When a calcium–nitrogen defect pair (Ca_{Y}–N_{O}) in C-type Y2O3 (charge +2, spin 1, on the Y site with 6 O at a mean 2.28 Å, about C1 symmetry, nucleus: Ca with 5 O at 2.22 to 2.39 Å and 1 N at 2.45 Å, part of the defect, 2.45 Å from the atom with the most spin) is calculated with HSE, the calcium-43 NQCC is -6.15 MHz, the asymmetry parameter η is 0.07, the net spin within the atom's Voronoi cell is 0.021 electrons, the s contribution to the site's PAW-sphere spin magnetisation is -0.002 electrons, the site-projected net spin of p character (PAW sphere) is 0.002 electrons and the d-projected spin magnetization within the atom's PAW sphere is 0.010 electrons.
When a calcium–nitrogen defect pair (Ca_{Al}–N_{O}) in α-Al2O3 in No. 167 (charge -1, spin 1/2, about C1 symmetry, nucleus: Ca with 5 O at 2.07 to 2.29 Å and 1 N at 2.31 Å, part of the defect, 2.31 Å from the atom with the most spin) is calculated with PBEsol on HSE06 geometries, the calcium-43 NQCC is -4.35 MHz and the net spin within the atom's Voronoi cell is 0.029 electrons.
When a calcium–lithium defect pair (Ca_{Ga}–Li_{i}) in wurtzite GaN (charge +1, spin 1/2, about Cs symmetry, nucleus: Ca with 5 N at 2.17 to 2.88 Å and 1 Li at 2.47 Å, part of the defect, 2.17 Å from the atom with the most spin) is calculated with PBEsol on HSE06 geometries, the calcium-43 NQCC is 0.54 MHz and the net spin within the atom's Voronoi cell is 0.036 electrons.
We ran HSE on Ca on Al's site next to Ti on Al's site in wurtzite AlN in P63mc (charge +1, spin 1/2, about C1 symmetry, nucleus: Ca with 5 N at 2.16 to 2.84 Å, part of the defect, 2.21 Å from the atom with the most spin) and found that its calcium-43 NQCC is 3.25 MHz, its asymmetry parameter η is 0.84, its net spin within the atom's Voronoi cell is 0.048 electrons, its s contribution to the site's PAW-sphere spin magnetisation is 0.005 electrons, its site-projected net spin of p character (PAW sphere) is 0.014 electrons and its d-projected spin magnetization within the atom's PAW sphere is 0.032 electrons.